- rhombohedral Pt2CuGa3 (#167): r2SCAN meta-GGA bare intraband plasma frequency ħω_p 6.12 eV, lowest principal unscreened plasma frequency 4.50 eV, lowest plasmon energy ħω_pl 14.83 eV, plasmonic quality factor −ε_1/ε_2 at 633 nm 0.88, solar absorptance α_s (opaque) 33 %, VLT (10 nm film) 35 %
- monoclinic C2H5BrN6PbS (#14): r2SCAN+SOC valence-band spin splitting 0.00 meV, coefficient α of the SOC-induced valence-band spin splitting 0.00 eV Å, spin splitting of the conduction band 0.00 meV, coefficient α of the linear-in-k spin splitting in the conduction band 0.00 eV Å
- CsInSb (C2/m): r2SCAN+rVV10 volume 37.4 Å³/atom
- NbRu3Si2 (P4/mmm): r2SCAN meta-GGA shear modulus 101 GPa, modulus of elasticity in tension 269 GPa, Poisson's ratio ν 0.33, volumetric mass density 9.32 g/cm^3, hydrostatic bulk modulus 269 GPa, universal anisotropy factor A_U 0.27